DFT results

Q: What does r2SCAN meta-GGA give for Zr8GeSi7 in Pm, No. 6?
A: The calculated density is 5.83 g cm⁻³, the energy above the lowest-energy combination of other phases is 3 meV atom⁻¹, the cohesive energy is 6.09 eV atom⁻¹ and the DOS(EF) is 0.20 per eV per atom.

Q: What does r²SCANh give for Sc7PtPdBi7Sr16O48 in P1, No. 1?
A: The calculated density is 6.54 g cm⁻³.

Task: estimate the r2SCAN meta-GGA result for W2TlO6 in Cmmm, No. 65.
Answer: calculated density 8.43 g cm⁻³, energy above the lowest-energy combination of other phases 57 meV atom⁻¹, cohesive energy 5.96 eV atom⁻¹ and DOS(EF) 0.14 per eV per atom

Q: What does r²SCAN+rVV10 give for VNiAgO4 in P4_122, No. 91?
A: The calculated density is 5.97 g cm⁻³, the energy above the lowest-energy combination of other phases is 54 meV atom⁻¹ and the cohesive energy is 5.16 eV atom⁻¹.

Q: What does r2SCAN meta-GGA give for Ti2Lu2O5Se2 in R3m, No. 160?
A: The calculated density is 6.56 g cm⁻³, the energy above the lowest-energy combination of other phases is 207 meV atom⁻¹, the cohesive energy is 6.24 eV atom⁻¹ and the DOS(EF) is 0.08 per eV per atom.

Task: estimate the vdW-DF3-opt2 result for W4In3Se11 in P-3, No. 147.
Answer: calculated density 7.57 g cm⁻³ and energy above the lowest-energy combination of other phases 25 meV atom⁻¹

Q: What does r2SCAN meta-GGA give for ErRu3Si2 in Imma?
A: The calculated density is 9.30 g cm⁻³, the energy above the lowest-energy combination of other phases is 99 meV atom⁻¹ and the DOS(EF) is 0.76 per eV per atom.

Task: estimate the r2SCAN meta-GGA result for Mo2Ta2KSi8N16 in Cmcm, No. 63.
Answer: calculated density 4.84 g cm⁻³, energy above the lowest-energy combination of other phases -3 meV atom⁻¹, cohesive energy 6.08 eV atom⁻¹ and DOS(EF) 0.12 per eV per atom

Q: What does r2SCAN meta-GGA give for Ca3Ge4 in Immm, No. 71?
A: The calculated density is 4.08 g cm⁻³, the energy above the lowest-energy combination of other phases is 65 meV atom⁻¹, the cohesive energy is 3.72 eV atom⁻¹ and the DOS(EF) is 0.37 per eV per atom.

Task: estimate the r2SCAN meta-GGA result for Ca3Ba2Si2N6 in C2/c, No. 15.
Answer: calculated density 4.21 g cm⁻³, energy above the lowest-energy combination of other phases -4 meV atom⁻¹ and cohesive energy 4.99 eV atom⁻¹

Q: What does r²SCAN+rVV10 give for Ga12La5 in R-3m, No. 166?
A: The calculated density is 6.44 g cm⁻³, the energy above the lowest-energy combination of other phases is 66 meV atom⁻¹, the cohesive energy is 4.09 eV atom⁻¹ and the DOS(EF) is 0.43 per eV per atom.

Q: What does r2SCAN meta-GGA give for ZrNi8Zn5Ga2Al2 in Amm2?
A: The calculated density is 7.93 g cm⁻³, the energy above the lowest-energy combination of other phases is 45 meV atom⁻¹, the cohesive energy is 3.90 eV atom⁻¹ and the DOS(EF) is 0.50 per eV per atom.